DFT results

hybrid DFT (HSE06) predicts that CsLi$_{5}$Bi$_{2}$ (P3m1) has a volume of 28.5 Å³/atom.